PET-MAD-S 1.6 (machine-learned potential) predicts that triclinic Sc3Y3SiSe3S2 (P1, triclinic) has a bulk modulus of 78 GPa.
r²SCAN+rVV10 predicts that an orthorhombic NiVGe(110) slab (Pnma, orthorhombic) (4.6 Å film) has a near-Fermi-level density of states (DOS, window half-width ≈ 0.2 eV) of 0.716 states/eV per atom.